Q: What does r2SCAN give for 4H-Au (P63/mmc)?
A: The ρ is 18.63 g/cm3, the signed distance to the hull of all other phases (positive above) is 2 meV/atom, the cohesion energy is 3.42 eV per atom and the D(E_F) is 0.27 per eV per atom.
Experiment gives Au (ccp, Fm-3m) a density of 19.32 g/cm³ (293 K). Experiment gives Au (fcc, Fm-3m) a cohesive energy of 3.81 eV per atom.

Task: estimate the HSE06 result for Ba3Ti3O6(BO3)2 (P-62m).
Answer: calculated VBM–CBM gap 3.73 eV